DFT-HSE06 run on C in Fd-3m, Mg on C's site next to O on C's site, charge +1, spin 3/2, about Cs symmetry, nucleus: C with 4 C at 1.53 to 1.55 Å, 2.33 Å from the atom with the most spin, mean of 2 alike (remark: the ground state is unsure) finished: smallest-magnitude principal component of the carbon-13 HFC tensor = 11.9 MHz, intermediate-magnitude principal value of the ¹³C hyperfine tensor = 12.0 MHz, largest-magnitude principal value of the ¹³C hyperfine tensor = 17.5 MHz, core polarisation term of the ¹³C isotropic HFCC = -1.55 MHz
DFT-HSE06 run on 4H-SiC, Si-site Ir (Ir_Si), 4H polytype, charge -1, spin 1, on the hexagonal site of Si, about Cs symmetry, nucleus: C with 3 Si at 1.84 Å and 1 Ir at 2.08 Å, 2.08 Å from the atom with the most spin (remark: the ground state is unsure) finished: smallest-magnitude principal component of the carbon-13 HFC tensor = 6.65 MHz, intermediate-magnitude principal value of the ¹³C hyperfine tensor = 9.11 MHz, largest-magnitude principal value of the ¹³C hyperfine tensor = 23.1 MHz, core polarisation term of the ¹³C isotropic HFCC = -5.97 MHz